Computed values

amorphous SiO2 with a surface Si-CH3 density of 4.1 nm⁻², surface Si atom (bonded to 2 O and C; 1.8 Å below the adsorbate-free surface's top heavy atom) beside reacted atomic H (turned into CH4 (with CH3 from the slab, with no bond to the surface)), coverage 0.69 × 10¹⁴ cm⁻²
functional: r²SCAN on r²SCAN+rVV10 geometries
remark: one small patch, and a learned potential made the glass; other products may be lower
initial-state Bader charge of Si (no core hole): 2.31 e
Bader charge of Si with the core hole (hole charge included): 2.24 e
ground-state local spin moment of Si: 0.29 μB
Si local magnetic moment (spin part, with core hole): 0.35 μB

bare Si(100) slab with p(2×2) dimer buckling, surface Si atom (bonded to H and 3 Si; 0.3 Å below the adsorbate-free surface's top heavy atom) beside reacted H2Se (split into HSe (on Si) and H (on Si)), coverage 0.85 × 10¹⁴ cm⁻²
functional: r²SCAN on r²SCAN+rVV10 geometries
remark: other products may be lower
initial-state Bader charge of Si (no core hole): 0.73 e
Bader charge of Si with the core hole (hole charge included): -0.71 e